First-principles data

* In<sub>2</sub>Fe<sub>2</sub>CSe (P4mm), ε<sub>biax</sub> = +1.6% in the (001) plane: PBEsol (remark: doubtful) unit cell dimension c 7.994 Å, maximum distance from In to its first-shell neighbors 3.683 Å
* InGa2BAs4 (P3m1): LDA N(E) within ~0.2 eV of E<sub>F</sub> 0.075 states/eV per atom
* ZrSSe, two-dimensional (2D) nanosheet: MACE-MPA-0 (machine-learned potential) mean 2D Young's modulus 62.30 N/m
* cubic SbRb<sub>3</sub>: HSE06@PBE calculated minimum direct band gap 1.227 eV; vs measured: band gap 1.0 eV (β)